DFT results

trigonal TaSn2S3Se3 (P3m1), neutral Se-on-Sn antisite (site 2 of 2), simulation box of 36 atoms by HSE06+D3(BJ) => N(E) within ~0.4 eV of EF 0.189 states/eV per atom
tetragonal Mn2Co4Ga2C (101) (I4/mmm), film thickness 16.8 Å by DFT-HSE06 (remark: doubtful: it includes the strain energy of another functional's geometry) => surface energy 1.27 J/m^2
Ti5Pt3Ni2Ge5 (C2), In substituting for Ge (site 1 of 3), 1 in 10 by DFT-HSE06 => ΔE_sub 1.78 eV
tetragonal Sr3GeO5 (I4/mcm), Sn-for-Ge substitution, on 1 of 4 sublattice sites by BLYP => theoretical largest eigenvalue gap in the neighborhood of the Fermi level 2.133 eV, theoretical energy separation between the highest filled and lowest empty states 2.133 eV
Y3ZrRh4 (P4/mmm), neutral Zr vacancy, 32-atom cell by HISS => N(E) within ~0.4 eV of EF 0.347 states/eV per atom
monoclinic Pb7S5SeTe (Cm) by HISS => theoretical largest eigenvalue gap in the neighborhood of the Fermi level 0.983 eV, theoretical energy separation between the highest filled and lowest empty states 0.983 eV
In5Ga2P4As3 (Cm) by DFT (LDA) => theoretical energy separation between the highest filled and lowest empty states 0.073 eV
Pd3NiSi2Ge2 (Pm) by DFT-r2SCAN => theoretical band-gap energy 0.00 eV
orthorhombic Lu2Te3 (lutetium(III) telluride) (Fddd) by HISS+SOC => theoretical smallest valence-to-conduction band gap at the same k-point 1.154 eV
tetragonal Ir3CuAl4 (P4/mmm), neutral Ir vacancy defect (site 1 of 2), simulation box of 32 atoms by DFT-r2SCAN => N(E) within ~0.4 eV of EF 0.227 states/eV per atom
KAuCdSe2 (P-1), neutral Au interstitial, 30-atom cell, from the pure elements by DFT-PBEsol => formation enthalpy 1.56 eV
zincblende magnesium selenide (F-43m), Mn-for-Mg substitution, on 1 of 27 sublattice sites by AM05 => net μ_spin per cell 5 μ_B, maximum site-projected spin moment 4.452 μ_B